Br-covered Ir(100) at a coverage of 3.4 Br atoms/nm², starting from the clean surface, 1.18 nm² slab cell; r2SCAN+rVV10 (remark: from a provisional projection); mean ICOHP of the intact back bonds to Ir before the modification (surface Ir bonded to 1 Br of the added atoms): -1.62 eV; mean ICOHP of the intact back bonds to Ir after the modification (surface Ir bonded to 1 Br of the added atoms): -1.52 eV